Simulation summary

the TaMo (B₂) phase at Mo richness 0.28 was studied in our DFT code (PBE, five facets), where its average surface energy equals 2.76 J m⁻², its spread of the work function Φ equals 471 meV and its mean surface stress τ equals 1.10 N/m.
Within Quantum ESPRESSO (PBE, unrelaxed), AgMg (B2) at Mg richness 0.5 is found to have an average surface energy of 0.833 J m⁻², a {100} facet exposure percentage of 18.8 % and an area fraction of the dominant facets of 80.7 %.
the HfOs (B₂) phase at Os richness 0.1 was studied in our DFT code (PBE, five facets), where its average surface energy equals 1.86 J m⁻², its {100} facet exposure percentage equals 26.9 % and its average work function Φ_avg equals 3.51 eV.
L1_2 Ir₃Ta at Ta richness 0.35 was studied in PBE, where its average surface energy equals 2.84 J m⁻² and its spread of the work function Φ equals 220 meV.
Within our DFT code (PBE, five facets), the ZrOs (B₂) phase at Os richness 0.25 is found to have an average surface energy of 1.67 J m⁻², a {100} facet exposure percentage of 29.5 % and an average work function Φ_avg of 3.29 eV.
RuAl (B2) at Al richness 1 was studied in PBE, where its average surface energy equals 1.34 J m⁻², its spread of the work function Φ equals 104 meV and its mean surface stress τ equals -1.83 N/m.
Within VASP (PBEsol), L1_2 Cu₃Pd at Pd richness 0.8 is found to have an average surface energy of 1.66 J m⁻² and a mean surface stress τ of 1.70 N/m.
the HfRu (B₂) phase at Ru richness 0.2 was studied in VASP (PBEsol), where its average surface energy equals 2.27 J m⁻², its {100} facet exposure percentage equals 25.0 %, its spread of the work function Φ equals 475 meV and its mean surface stress τ equals 2.58 N/m.
Within PBE, TiRu (B2) at Ru richness 1 is found to have an average surface energy of 2.63 J m⁻², a spread of the work function Φ of 311 meV and a mean surface stress τ of 2.05 N/m.
the TiRe (B₂) phase at Re richness 0 was studied in our DFT code (PBE, five facets), where its average surface energy equals 1.54 J m⁻², its area fraction of the dominant facets equals 94.4 % and its mean surface stress τ equals 0.463 N/m.
Within VASP (PBEsol), the TaW (B₂) phase at W richness 0 is found to have an average surface energy of 2.70 J m⁻², a spread of the work function Φ of 297 meV and a mean surface stress τ of 1.74 N/m.
the NbRe (B₂) phase at Re richness 0 was studied in VASP (PBEsol), where its average surface energy equals 2.39 J m⁻², its spread of the work function Φ equals 265 meV and its mean surface stress τ equals 0.970 N/m.
the TiOs (B₂) phase at Os richness 0.5 was studied in our DFT code (PBE, five facets), where its average surface energy equals 2.58 J m⁻², its spread of the work function Φ equals 263 meV and its mean surface stress τ equals 2.24 N/m.
Within our DFT code (PBE, five facets), the TaC (B₁) phase at C richness 0.8 is found to have an average surface energy of 1.59 J m⁻², a {100} facet exposure percentage of 100 %, a spread of the work function Φ of 0 meV and a mean surface stress τ of 4.43 N/m.